{"formula": "Ca₂Fe₂O₅", "sg": "Ima2, No. 46", "measured": "Ca2Fe2O5 (Pnma): ordered moment 4.5 μB (for Fe, 4.2 K)", "xc": "r2SCAN+U", "largest atomic moment [μB]": 3.87, "magnetisation [T]": 0.00, "lead of parallel spins over the best other order [meV per magnetic atom]": -240}
{"formula": "CsAg₂P₄", "sg": "I4/mmm, No. 139", "xc": "r2SCAN", "magnetic moment [μB per atom]": 0.00}